DFT results

Compound, Symmetry, Case, Theory, Remark, Result
Pt2S2SeTe (010), Cm, 5.6 Å thick, DFT-r2SCAN, doubtful, N(E) within ~0.2 eV of EF 0.406 states/eV per atom
cupric selenide (CuSe), F-43m, "(110) surface plane, 7.6 Å thick", PBE+D3, -, N(E) within ~0.2 eV of EF 0.846 states/eV per atom
TiVSi4 (110), F222, 8.1 Å thick, DFT-PBE, -, N(E) within ~0.2 eV of EF 0.667 states/eV per atom
Co2Cu (110), I4/mmm, 9.0 Å thick, DFT-PBE, -, N(E) within ~0.2 eV of EF 0.961 states/eV per atom; spin polarization around the Fermi energy -64.03 %; largest on-site spin moment 1.833 μ_B
NbW2S5Se, Cm, "sheet, 1L", MS2, -, N(E) within ~0.2 eV of EF 0.385 states/eV per atom
Al2Cu, Immm, -, DFT-PBE, -, N(E) within ~0.2 eV of EF 0.356 states/eV per atom
6R-TaSe2, R3m, "sheet, 4 layers", DFT-PBE, -, N(E) within ~0.2 eV of EF 0.643 states/eV per atom
HfVSi4, Amm2, -, DFT-PBE, -, N(E) within ~0.2 eV of EF 0.610 states/eV per atom
NbMoN2 (11-20), P-6m2, 8.8 Å thick, DFT-PBEsol, -, N(E) within ~0.2 eV of EF 0.379 states/eV per atom
InPb, R-3m, -, RPBE, -, N(E) within ~0.2 eV of EF 0.458 states/eV per atom; average Fermi velocity 11.88 10⁵ m/s
CsCl-type IrAl (110), -, 6.3 Å thick, DFT-PBE, -, N(E) within ~0.2 eV of EF 0.518 states/eV per atom
NbSiC2, P63mc, "(10-10) surface, 13.7 Å film", DFT-PBE, -, N(E) within ~0.2 eV of EF 0.395 states/eV per atom
2H-gold (0001), -, 12.2 Å thick, revPBE+D3(BJ), -, N(E) within ~0.2 eV of EF 0.312 states/eV per atom
WTiC2, R-3m, "(10-10) surface, 3.5 Å film", DFT-r2SCAN, -, N(E) within ~0.2 eV of EF 0.513 states/eV per atom
ThCr2Si2-type YIr2Si2 (100), -, 10.0 Å thick, DFT (LDA), -, N(E) within ~0.2 eV of EF 0.541 states/eV per atom
YTaC2 (11-20), R-3m, 4.9 Å thick, DFT-PBE, -, N(E) within ~0.2 eV of EF 0.497 states/eV per atom
bct indium metal (001), -, 6.7 Å thick, DFT-r2SCAN, doubtful, N(E) within ~0.2 eV of EF 0.409 states/eV per atom
MoSi2C3 (010), Imm2, 14.5 Å thick, DFT (LDA), -, N(E) within ~0.2 eV of EF 0.380 states/eV per atom
TlGaSeTe, R3m, "sheet, 2 layers thick", DFT (LDA), -, N(E) within ~0.2 eV of EF 0.122 states/eV per atom
hcp Rh, P63/mmc, "(10-11) surface, 10.3 Å film", DFT-PBE, -, N(E) within ~0.2 eV of EF 1.715 states/eV per atom
Nb4CN (010), P2_1/m, 7.8 Å thick, r2SCAN+rVV10, -, N(E) within ~0.2 eV of EF 0.721 states/eV per atom
PdNi3, Pmmm, -, DFT-r2SCAN, -, N(E) within ~0.2 eV of EF 1.193 states/eV per atom; spin polarization around the Fermi energy -77.93 %; largest on-site spin moment 0.896 μ_B
LiFeAs, P4/nmm, -, DFT-PBEsol, -, N(E) within ~0.2 eV of EF 0.603 states/eV per atom; spin polarization around the Fermi energy -43.67 %; largest on-site spin moment 0.360 μ_B
MnFe2Co, P4mm, -, RPBE, -, N(E) within ~0.2 eV of EF 0.688 states/eV per atom; average Fermi velocity 2.543 10⁵ m/s; spin polarization around the Fermi energy 54.55 %; largest on-site spin moment 2.584 μ_B
Si5CGe4, R3m, -, DFT-r2SCAN, -, N(E) within ~0.2 eV of EF 0.061 states/eV per atom
TiGeSi (100), Fdd2, 6.2 Å thick, DFT (LDA), -, N(E) within ~0.2 eV of EF 0.778 states/eV per atom
copper disulphide (CuS2), Pa-3, "(001) surface plane, 11.5 Å thick", DFT (LDA), -, N(E) within ~0.2 eV of EF 0.430 states/eV per atom
alpha-titanium, P6_3/mmc, -, WC, -, N(E) within ~0.2 eV of EF 1.058 states/eV per atom; average Fermi velocity 2.771 10⁵ m/s
TiCrTe4, C2/m, "sheet, 1L", DFT (LDA), -, N(E) within ~0.2 eV of EF 0.406 states/eV per atom; largest on-site spin moment 3.038 μ_B
CoNiSi (110), F-43m, 7.6 Å thick, DFT-PBE, -, N(E) within ~0.2 eV of EF 1.051 states/eV per atom; spin polarization around the Fermi energy -34.49 %; largest on-site spin moment 0.875 μ_B
rutile MoO2, P42/mnm, -, RPBE, "doubtful: the run may have ended in a false, metastable or unconverged electronic or spin state", N(E) within ~0.2 eV of EF 1.201 states/eV per atom; largest on-site spin moment 0.005 μ_B
MgY2C2, P-6m2, "(11-20) surface, 3.7 Å film", DFT-r2SCAN, -, N(E) within ~0.2 eV of EF 0.495 states/eV per atom